With PBEsol, we obtain for Ti2CdC MAX phase a shear modulus μ of 65 GPa and a modulus of elasticity of 166 GPa. With r2SCAN, we obtain for tetragonal CuB2P5 [I-42m] a bulk modulus B_0 of 133 GPa. With r2SCAN, we obtain for monoclinic MgTiTaN3 [C2/m] a ΔE_f of -1.49 eV per atom. With TASK, we obtain for trigonal ordered InGe1.5Si0.5S [P3m1] a calculated TASK band gap indirectness (E_dir − E_g) of 0.00 eV.